DFT results

Compound, Symmetry, Functional, Electron effective mass m* [m₀]
LiScS₂, "R3̄m, #166", r2SCAN, 0.62
CaCuF₄, "Cmc2₁, #36", r2SCAN, 19.00
C₁₄H₁₄IN₃O₂, "P1̄, #2", r2SCAN+rVV10, 3.10
C6H9Cl3O3, P21, r2SCAN+rVV10, 6.00
Na2CrHf2S6, C2/m, r2SCAN, 1.40
SrSn₂Se₄, "Pnma, #62", r2SCAN+rVV10, 0.67
Rb₄BiH, "Cmcm, #63", r2SCAN+rVV10, 0.29
Ba₄BiSbO, "I4mm, #107", r2SCAN+rVV10, 0.25
YNb₂O₅N, "P1, #1", r2SCAN, 11.00
Rb₄SnO₃, "Cc, #9", r2SCAN+rVV10, 2.00
Sr₇Ir₄O₁₉, "P1̄, #2", r2SCAN, 26.00
Y(BH4)3, Fm-3c, r2SCAN, 0.76
NbHTeS, "R3m, #160", r2SCAN+rVV10, 0.60
C₁₅H₁₀N₂OS, "P1̄, #2", r2SCAN+rVV10, 4.70
K₃Mg₂SnCl₉, "P3̄m1, #164", r2SCAN+rVV10, 0.47
TiPtSi, "F4̄3m, #216", r2SCAN, 0.59
KNdTe₄, "P4/nbm, #125", r2SCAN+rVV10, 0.53
C₁₅H₂₁N₂P, "P1̄, #2", r2SCAN+rVV10, 5.70
K₄AgF₅, "I4/m, #87", r2SCAN, 0.65
C₁₅H₂₂AlNO, "P1̄, #2", r2SCAN+rVV10, 2.50
Cs₂CaThS₄, "P2/m, #10", r2SCAN+rVV10, 0.63
SrLaS₂F, "P4/nmm, #129", r2SCAN, 0.50
Cu₃Co₃Te₂O₁₆, "P1, #1", r2SCAN+U, 2.60
Li₂PmSmSe₄, "P2/m, #10", r2SCAN, 0.45
RbLiBeH₄, "P2₁/m, #11", r2SCAN, 1.20
pyrite iron(II) disulfide, -, r2SCAN, 0.46
ordered Cs₀.₅Rb₀.₅PbBi, "Imm2, #44", r2SCAN+rVV10, 0.21
Ca₆AsN₂I₃, "C2/m, #12", r2SCAN+rVV10, 0.61
NaLiNH, Pnma, r2SCAN, 0.38
ordered NbRuSb₀.₅As₀.₅, "Pm, #6", r2SCAN, 0.32
YAg₃Se₃, "P3̄1m, #162", r2SCAN, 0.17
tetragonal potassium hexafluoroantimonate(V), "P4₂/mcm, #132", r2SCAN, 0.93